{"formula": "Li2FeCrO4", "sg": "#115", "xc": "r²SCAN", "maximum local magnetic moment [μB]": 3.87, "magnetic polarization J [T]": 0.00, "energy gain of the FM state over the most stable alternative spin configuration [meV per magnetic atom]": -63.2}
{"formula": "BaMnSi", "sg": "#99", "xc": "r²SCAN", "maximum local magnetic moment [μB]": 3.85, "magnetic polarization J [T]": 0.00, "abs(P(EF)) [%]": 0.0, "energy gain of the FM state over the most stable alternative spin configuration [meV per magnetic atom]": -147}
{"formula": "MgVSiO4", "sg": "Imma", "xc": "r2SCAN+U", "maximum local magnetic moment [μB]": 2.14, "magnetic polarization J [T]": 0.00, "energy gain of the FM state over the most stable alternative spin configuration [meV per magnetic atom]": -238}
{"formula": "Cs3Cu3Se4", "sg": "Immm", "xc": "r²SCAN", "maximum local magnetic moment [μB]": 0.36, "magnetic polarization J [T]": 0.02, "abs(P(EF)) [%]": 1, "energy gain of the FM state over the most stable alternative spin configuration [meV per magnetic atom]": 1}